DFT results

| formula | case | method | unit-cell edge length a [Å] | average nearest-neighbor distance [Å] | z_max − z_min of the atomic positions [Å] |
|---|---|---|---|---|---|
| tungsten ditelluride (WTe2) | ultrathin sheet | rev-vdW-DF2 | 3.536 | 2.732 | 3.631 |